Sc4SbN3 in P6_3/mmc, No. 194 by DFT (r2SCAN) => Fermi-level density of states 0.34 per eV per atom
Ru2MgLa2 in C2/c, No. 15 by DFT (r2SCAN) => intensity reflection coefficient at 450 nm 53 %, intensity reflection coefficient at 550 nm 51 %, intensity reflection coefficient at 633 nm 52 %, intensity reflection coefficient at 650 nm 52 %
RbNaNpCl6 in P-31c by r²SCAN+U => Rb-site Vzz -1.06 ×10²¹ V/m², asymmetry parameter of the electric field gradient at Rb 0.00, Rb quadrupolar coupling magnitude 3.41 MHz, highest-frequency Rb NQR line 1.70 MHz, Na-site Vzz 0.131 ×10²¹ V/m², asymmetry parameter of the electric field gradient at Na 0.00
InNiDy in P-62m, No. 189 by DFT (r2SCAN) => color coordinate L* 78, colour parameter a* -4, CIE b* 3, CIELAB chroma 5
Au3PdBa2 in Pmm2, No. 25 by DFT (r2SCAN) => Pd-site Vzz 8.37 ×10²¹ V/m², asymmetry parameter of the electric field gradient at Pd 0.01, Pd quadrupolar coupling magnitude 134 MHz, highest-frequency Pd NQR line 40.1 MHz
NpPb2Li2O6 in P-3, No. 147 by r²SCAN+rVV10 => 5f-projected electron count per Np site in the occupied bands 3.6, occupied Np 5f band center relative to the valence band maximum -1.61 eV, 2p-projected electron count per O site in the occupied bands 4.8, occupied O 2p band center relative to the valence band maximum -2.44 eV
W6TaTi in P4/mmm, No. 123 by DFT (r2SCAN) => 3d-projected electron count per Ti site in the occupied bands 2.9, centre of gravity of the occupied Ti 3d states with respect to the Fermi energy -1.57 eV, 5d-projected electron count per Ta site in the occupied bands 4.1, centre of gravity of the occupied Ta 5d states with respect to the Fermi energy -2.40 eV, 5d-projected electron count per W site in the occupied bands 5.0, centre of gravity of the occupied W 5d states with respect to the Fermi energy -2.40 eV
TaCrB3 in Cmcm by DFT (r2SCAN) => 5d-projected electron count per Ta site in the occupied bands 3.9, centre of gravity of the occupied Ta 5d states with respect to the Fermi energy -4.83 eV, 3d-projected electron count per Cr site in the occupied bands 5.1, centre of gravity of the occupied Cr 3d states with respect to the Fermi energy -2.39 eV, 2p-projected electron count per B site in the occupied bands 2.5, centre of gravity of the occupied B 2p states with respect to the Fermi energy -5.81 eV
AgSrAs in P6_3/mmc, No. 194 by DFT (r2SCAN) => pressure derivative of the band gap 63.7 meV/GPa, calculated change in band gap per unit volumetric strain -3.30 eV, calculated logarithmic volume derivative of the minimum direct bandgap -3.30 eV, incompressibility K 51.8 GPa
NbTiLaO6 in C2, No. 5 by DFT (r2SCAN) => average QTAIM charge of La 2.29 e, average QTAIM charge of Ti 2.33 e, average QTAIM charge of Nb 2.84 e, average QTAIM charge of O -1.24 e
CeAgTlF6 in P-31c, No. 163 by DFT (r2SCAN) => ΔE_hull 91 meV/atom, cohesive energy of the solid 4.43 eV per atom, D_calc 5.04 g/cm³, DFT+SOC formation energy -2.832 eV per atom
MnF3 (manganese(III) fluoride) in P-1, No. 2 by r²SCAN+U => stiffness matrix element C45 0.2 GPa, stiffness matrix element C46 -6.3 GPa, stiffness matrix element C56 3.6 GPa
zinc-blende chromium nitride by DFT (r2SCAN) => minimum chromium–nitrogen bond distance d_min 1.90 Å
C10H13BrO4S in P-1, No. 2 by r²SCAN+rVV10 => minimum carbon–hydrogen bond distance d_min 1.08 Å, minimum carbon–oxygen bond distance d_min 1.20 Å, shortest C–C distance 1.34 Å, minimum oxygen–sulfur bond distance d_min 1.45 Å, minimum carbon–bromine bond distance d_min 2.00 Å
Ba2GeSi3O10 in P2_1, No. 4 by DFT (r2SCAN) => electron effective mass mn* (density of states) 0.52 m0, effective conduction band density of states (300 K) 9.3e+18 cm⁻³, gap to the next-higher conduction band 0.58 eV, mh* 7.3 m0, density-of-states mass md* for holes 7.9 m0, valence-band effective DOS at 300 K 5.6e+20 cm⁻³
Ga4Ni4Y3 in I-43m, No. 217 by DFT (r2SCAN) => Fermi-level density of states 0.52 per eV per atom
VRb2F6 in Immm, No. 71 by r²SCAN+U => saturation magnetization 0.075 T
K4W2O6S2·3H2O in C2/c, No. 15 by DFT (r2SCAN) => me* along b 2.6 m0, electron m* (∥ a) 4.4 m0
YLiOTe in P4/nmm, No. 129 by DFT (r2SCAN) => minimum yttrium–oxygen bond distance d_min 2.27 Å, minimum lithium–tellurium bond distance d_min 2.72 Å
Cu2LiRb3Br8 in P-3m1, No. 164 by r²SCAN+rVV10 => saturation magnetization 0.054 T, degree of spin polarisation at the Fermi energy -100 %
Sr2Cu(PO4)2 in C2/m by DFT (r2SCAN) => largest on-site spin moment (sphere-integrated) 0.68 Bohr magnetons
AgCo2F6 in P-1 by r²SCAN+U => minimum cobalt–fluorine bond distance d_min 1.98 Å, minimum silver–fluorine bond distance d_min 2.18 Å
Zn5Mg7Ca in Imm2, No. 44 by DFT (r2SCAN) => color coordinate L* 91, colour parameter a* -1, CIE b* 0.00, CIELAB chroma 1
scottyite (Cu2BaSi2O7) by DFT (r2SCAN) => stiffness matrix element C11 103 GPa, stiffness matrix element C12 58.9 GPa, stiffness matrix element C13 78.5 GPa, stiffness matrix element C22 214 GPa, stiffness matrix element C23 75.1 GPa, stiffness matrix element C33 143 GPa
AuNiLa2 in P2_1/m, No. 11 by DFT (r2SCAN) => ε1 at 633 nm -4.0, optical dielectric constant (imaginary part, 633 nm) 18
GaCu4Mn in Cmmm, No. 65 by DFT (r2SCAN) => logarithmic volume derivative of the magnetic moment 0.42, incompressibility K 139 GPa
InNiTlCl6 in P312, No. 149 by r²SCAN+U+rVV10 => energy offset ΔE to the next same-spin valence band 0.11 eV
AuRuLa2 in P4/mmm, No. 123 by DFT (r2SCAN) => avg. Im ε_inter for λ from 800 to 2500 nm 26
ScRh6Sn4 in P-6m2 by DFT (r2SCAN) => electronic density of states N(EF) with SO coupling 0.39 per eV per atom
CoZnF6 in R-3, No. 148 by r²SCAN+U => 3d-projected electron count per Zn site in the occupied bands 9.9, occupied Zn 3d band center relative to the valence band maximum -2.79 eV, 3d-projected electron count per Co site in the occupied bands 6.7, occupied Co 3d band center relative to the valence band maximum -3.55 eV, 2p-projected electron count per F site in the occupied bands 5.6, occupied F 2p band center relative to the valence band maximum -2.36 eV
ScHf2Rh2 in Cmcm by DFT (r2SCAN) => color coordinate L* 75, colour parameter a* 2, CIE b* 7, CIELAB chroma 8
antiperovskite ZnNi3C by DFT (r2SCAN) => Ni-site Vzz 2.08 ×10²¹ V/m², asymmetry parameter of the electric field gradient at Ni 0.00, Ni quadrupolar coupling magnitude 8.14 MHz, highest-frequency Ni NQR line 4.07 MHz, Zn-site Vzz 0.00 ×10²¹ V/m², C-site Vzz 0.00 ×10²¹ V/m²